formula; space group; system; functional; remark; result
β-Si3N4; P63/m; Al on Si's site next to C on Si's site, charge 0, spin 1/2, about C1 symmetry, nucleus: N with 2 Si at 1.71 Å and 1 Al at 1.84 Å, 2.71 Å from the atom with the most spin; r²SCAN on HSE06 geometries; in a test radical the isotropic part was over 25% off the all-electron value; "¹⁴N Fermi contact hyperfine constant 14.9 MHz; axial part b of the ¹⁴N hyperfine interaction (A∥ = a_iso + 2b) 7.65 MHz"
Al1 N1; -; substitutional As impurity at the Al site (As(Al)), charge +1, spin 1/2, about Cs symmetry, nucleus: N with 3 Al at 1.88 to 1.91 Å and 1 As at 2.04 Å, with the most spin; hybrid DFT (HSE06); this charge is never the stable one; "¹⁴N Fermi contact hyperfine constant 78.0 MHz; axial part b of the ¹⁴N hyperfine interaction (A∥ = a_iso + 2b) 13.0 MHz; ¹⁴N quadrupole coupling constant e²qQ/h 2.22 MHz; electric field gradient asymmetry parameter 0.01; integrated spin magnetization in the atom's Voronoi volume 0.261 electrons; site-projected net spin of s character (PAW sphere) 0.028 electrons"
InGaZnO4; P2/m; N on O's site, Ga and Zn ordered in rows, charge +1, spin 1, on the O site with 2 Ga and 2 Zn at a mean 1.99 Å, about Cs symmetry, nucleus: N with 1 Ga at 1.95 Å and 2 Zn at 2.04 to 2.05 Å, part of the defect and with the most spin; DD-PBE0 on HSE06 geometries; this charge is never the stable one; "¹⁴N Fermi contact hyperfine constant 17.4 MHz; axial part b of the ¹⁴N hyperfine interaction (A∥ = a_iso + 2b) -18.6 MHz; ¹⁴N quadrupole coupling constant e²qQ/h -5.12 MHz; integrated spin magnetization in the atom's Voronoi volume 1.504 electrons"
sinoite (Si2N2O); -; N-on-O antisite (N(O)), charge +1, spin 1, about Cs symmetry, nucleus: N with 2 Si at 1.77 Å, part of the defect and with the most spin; PBEsol on HSE06 geometries; HSE06, which gave the structure, may spread the hole too far; "¹⁴N Fermi contact hyperfine constant 14.4 MHz; axial part b of the ¹⁴N hyperfine interaction (A∥ = a_iso + 2b) -15.2 MHz; ¹⁴N quadrupole coupling constant e²qQ/h -2.55 MHz; integrated spin magnetization in the atom's Voronoi volume 1.251 electrons"
B1 N1; F-43m, No. 216; vacant B site (Va(B)), charge -1, spin 1, about Cs symmetry, nucleus: N with 3 B at 1.49 to 1.51 Å, 2.76 Å from the atom with the most spin; PBEsol on HSE06 geometries; not a gapped ground state in this method; "¹⁴N Fermi contact hyperfine constant 14.0 MHz; axial part b of the ¹⁴N hyperfine interaction (A∥ = a_iso + 2b) 8.60 MHz; ¹⁴N quadrupole coupling constant e²qQ/h -0.56 MHz; integrated spin magnetization in the atom's Voronoi volume 0.336 electrons"
α-Al2O3; R-3c, No. 167; vacancy–N defect pair (Va(Al)–N(O)), charge -1, spin 1/2, about C1 symmetry, nucleus: N with 1 O at 1.42 Å and 2 Al at 2.00 to 2.01 Å, part of the defect and with the most spin; hybrid DFT (HSE06); -; "¹⁴N Fermi contact hyperfine constant 45.2 MHz; axial part b of the ¹⁴N hyperfine interaction (A∥ = a_iso + 2b) 43.7 MHz; ¹⁴N quadrupole coupling constant e²qQ/h -7.43 MHz; electric field gradient asymmetry parameter 0.64; integrated spin magnetization in the atom's Voronoi volume 0.836 electrons; site-projected net spin of s character (PAW sphere) 0.027 electrons"
Ga1 N1; -; vacancy–Mg defect pair (Va(Ga)–Mg(Ga)), charge -1, spin 3/2, about C1 symmetry, nucleus: N with 2 Ga at 1.89 Å and 1 Mg at 2.01 Å, with the most spin; r²SCAN on HSE06 geometries; in a test radical the isotropic part was over 25% off the all-electron value; "¹⁴N Fermi contact hyperfine constant 19.1 MHz; axial part b of the ¹⁴N hyperfine interaction (A∥ = a_iso + 2b) 12.3 MHz"
m-HfO2; -; N–N defect pair (N(O)–N(O)), charge +3, spin 1/2, on the O site with 3 Hf at a mean 2.08 Å and the O site with 3 Hf at a mean 2.08 Å, about C1 symmetry, nucleus: N with 1 N at 1.18 Å and 3 Hf at 2.33 to 2.84 Å, part of the defect and with the most spin, mean of 2 alike; r²SCAN on HSE06 geometries; in a test radical the isotropic part was over 25% off the all-electron value; "¹⁴N Fermi contact hyperfine constant 14.4 MHz; axial part b of the ¹⁴N hyperfine interaction (A∥ = a_iso + 2b) 21.6 MHz"
4H-SiC; P63mc; interstitial N next to interstitial N, 4H polytype, charge -1, spin 1/2, about C1 symmetry, nucleus: N with 1 C at 1.40 Å and 2 Si at 1.68 to 1.76 Å, part of the defect, 2.17 Å from the atom with the most spin; DD-PBE0 on HSE06 geometries; this charge is never the stable one; "¹⁴N Fermi contact hyperfine constant 1.92 MHz; axial part b of the ¹⁴N hyperfine interaction (A∥ = a_iso + 2b) 3.96 MHz; ¹⁴N quadrupole coupling constant e²qQ/h 2.28 MHz; integrated spin magnetization in the atom's Voronoi volume 0.074 electrons"
α-quartz SiO2; P3221; N on O's site next to P on Si's site, charge -1, spin 1/2, about C1 symmetry, nucleus: N with 1 P at 1.56 Å and 1 Si at 1.63 Å, part of the defect, 1.56 Å from the atom with the most spin; PBEsol on HSE06 geometries; this charge is never the stable one; "¹⁴N Fermi contact hyperfine constant 12.1 MHz; axial part b of the ¹⁴N hyperfine interaction (A∥ = a_iso + 2b) 2.60 MHz; ¹⁴N quadrupole coupling constant e²qQ/h 2.10 MHz; integrated spin magnetization in the atom's Voronoi volume 0.050 electrons"